Calculated properties

Fe3Pt (space group P2/m) (on the lattice of Fe3Ni) was studied in PBEsol+SOC, where its net magnetization equals 1.88 Bohr magnetons per atom. Experimentally, unstrained Fe3Pt (Cu3Au type, Pm-3m) has a saturation moment per atom of 2.24 μB (0 K, ordered state).